Simulation summary

Task: estimate the PBEsol+SOC result for Br4LiNi (I-4, No. 82) (remark: not the ground state; doubtful).
Answer: mean electron mass 2.44 electron masses